DFT results

TlZn4TaO7 (P63mc), temperature: 300
functional: Boltzmann equation in PET-MAD, on a structure that the potential relaxed and DFT didn't
mean lattice thermal conductivity at 300 K by the Boltzmann equation in a learned potential: 4.05 W/(m K)
lattice thermal conductivity in its best direction at 300 K by the Boltzmann equation in a learned potential: 4.36 W/(m K)
lattice thermal conductivity in its worst direction at 300 K by the Boltzmann equation in a learned potential: 3.44 W/(m K)
ratio of the best direction's lattice thermal conductivity to the worst's at 300 K by the Boltzmann equation in a learned potential: 1.27
mean lattice thermal conductivity with one isotope of each element at 300 K by the Boltzmann equation in a learned potential: 4.14 W/(m K)
mean width of the phonons, as a share of their frequency, at 300 K by the Boltzmann equation in a learned potential: 1.82 %

AgCu₃NiTa₃O₁₂ (R3̄), temperature: 300
functional: Boltzmann equation in PET-OMat, on a structure that the potential relaxed and DFT didn't
mean lattice thermal conductivity at 300 K by the Boltzmann equation in a learned potential: 3.97 W/(m K)
lattice thermal conductivity in its best direction at 300 K by the Boltzmann equation in a learned potential: 4.22 W/(m K)
lattice thermal conductivity in its worst direction at 300 K by the Boltzmann equation in a learned potential: 3.85 W/(m K)
ratio of the best direction's lattice thermal conductivity to the worst's at 300 K by the Boltzmann equation in a learned potential: 1.10
mean lattice thermal conductivity with one isotope of each element at 300 K by the Boltzmann equation in a learned potential: 4.00 W/(m K)
mean width of the phonons, as a share of their frequency, at 300 K by the Boltzmann equation in a learned potential: 2.56 %

Zr2Co2SnTe (R3m)
functional: hybrid DFT (HSE06)
calculated least direct gap: 1.40 eV

Cs₃SrSiS₄I (P2₁/c), temperature: 300
functional: Boltzmann equation in r²SCAN
mean lattice thermal conductivity in r2SCAN at 300 K: 0.26 W/(m K)
lattice thermal conductivity in its worst direction at 300 K by the Boltzmann equation in r2SCAN: 0.18 W/(m K)
ratio of the best direction's lattice thermal conductivity to the worst's at 300 K by the Boltzmann equation in r2SCAN: 1.66
mean width of the phonons, as a share of their frequency, at 300 K by the Boltzmann equation in r2SCAN: 6.12 %
share of the lattice thermal conductivity that is tunnelling between modes at 300 K by the Boltzmann equation in r2SCAN: 53.59 %

ordered Zr₀.₂₅Ti₀.₇₅B₂ (P6/mmm)
functional: DFT (r2SCAN)
phonon-limited resistivity at 300 K along the best direction in r2SCAN: 5.92 μΩ cm
ratio of the highest to the lowest resistivity by direction in r2SCAN: 1.50
phonon-limited resistivity at 77 K by Ziman's formula in r2SCAN: 0.22 μΩ cm
rise of the phonon-limited resistivity with temperature at 300 K in r2SCAN: 0.543 % per K
Drude lifetime of the electrons at 300 K in r2SCAN: 49.8 fs
plasma energy in r2SCAN: 3.84 eV

Sc7Ti4N12 (P-1), (2-21) surface
functional: DFT (r2SCAN)
work function: 3.07 eV

BiTiF₇ (P2₁)
functional: DFT (r2SCAN)
magnetic moment: 0.00 μB per atom

Ca7Si3O (Cmcm)
functional: DFT (r2SCAN)
remark: the magnetic order is undecided
largest atomic moment: 0.17 μB
magnetisation: 0.00 T
lead of parallel spins over the best other order: -1 meV per magnetic atom

Ag₂InGaTe₂Se₂ (Pc)
functional: DFT (r2SCAN)
shear modulus: 16 GPa
Young's modulus: 42 GPa

Te₈S (C2), temperature: 300
functional: r²SCAN+rVV10
lattice thermal conductivity along c at 300 K by the Boltzmann equation in r2SCAN: 1.55 W/(m K)

Ba₃Al₃Ge₂Si (P6̄2m)
functional: r²SCAN+rVV10
volume: 27.9 Å³ per atom

Mg₃As₂I₁₂ (P3̄)
functional: hybrid DFT (HSE06)
volume: 42.4 Å³ per atom

Ca₂Mg₂Cu₃Zn₁₂ (R3̄m)
functional: DFT (r2SCAN)
formation energy: -0.22 eV per atom

Sc2InN (P63/mmc)
functional: DFT (r2SCAN)
density: 5.30 g/cm³
energy above competing phases: 40 meV/atom
cohesive energy: 5.14 eV/atom
states at Fermi level: 0.54 per eV per atom

Bi₂HgTe₄ (R3̄m)
functional: r²SCAN+D4
density: 8.08 g/cm³
energy above competing phases: 44 meV/atom

Ir₃SbTe₂ (P3̄m1)
functional: r²SCAN+D4
density: 12.98 g/cm³
energy above competing phases: 569 meV/atom
states at Fermi level: 0.58 per eV per atom

ScTiB₄ (Pmmm), spin-orbit: if heavy
functional: DFT (r2SCAN)
resistivity at 300 K of a square wire 8 nm wide in r2SCAN, with any correction for spin-orbit coupling: 21.2 μΩ cm

NdOs₃IrSb₁₂ (R3̄), (022̄1) surface plane
functional: DFT (r2SCAN)
remark: may be polar
surface energy: 1.00 J/m²

TiSiSe (P4/nmm)
functional: Meep, on r²SCAN+rVV10
wire grid's extinction ratio at 365 nm: 37.7 dB
wire grid's transmittance at 365 nm: 63 %

WC-type ZrTe
functional: r²SCAN's bands fitted to HSE06's (with spin-orbit coupling)
band gap of the bands used, in HSE06 with spin-orbit coupling, negative for an overlap: -0.15 eV

Mo6IrGe (Pm-3)
functional: DFT (r2SCAN)
volume: 15.2 Å³ per atom

Ruddlesden-Popper Sr₃Mn₂O₇
functional: DFT (r2SCAN)
volume: 12.0 Å³ per atom

Ni₂B (I4/mcm), (312) surface plane, non-spin-polarized
functional: DFT (r2SCAN)
surface energy: 2.53 J/m²

MgIn₂SiP₄ (I4̄2m), carriers: electrons
functional: a thermal average over PBEsol's bands (fitted to HSE06's, with spin-orbit coupling)
electrons' conductivity mass on HSE06's bands: 0.266 mₑ

Th₂SnGeTe₂ (Pmm2)
functional: DFT (r2SCAN)
magnetic moment: 0.00 μB per atom

Be6SiO8 (Pnma)
functional: DFT (r2SCAN)
lattice thermal conductivity in its best direction at 300 K by the Boltzmann equation in r2SCAN: 106.99 W/(m K)

Po₂Te (P3̄m1)
functional: DFT (r2SCAN)
formation energy: 0.00 eV per atom

HgTe₉ (C2)
functional: hybrid DFT (HSE06)
calculated least direct gap: 1.13 eV

Mg₈TiSn₇N₁₆ (R3̄m)
functional: hybrid DFT (HSE06)
calculated band gap: 2.90 eV

ordered CdTe₀.₇₅S₀.₂₅ (R3m)
functional: G0W0@r²SCAN (with r²SCAN's spin-orbit coupling added)
calculated least direct gap by G0W0 with spin-orbit coupling: 1.02 eV
calculated excess of the least direct gap over the band gap by G0W0 with spin-orbit coupling: 0.00 eV

ilmenite FeTiO₃, (202̄5) surface plane
functional: DFT (r2SCAN)
surface energy: 1.02 J/m²

LiC6 (Cmmm)
functional: DFT (r2SCAN)
volume: 8.2 Å³ per atom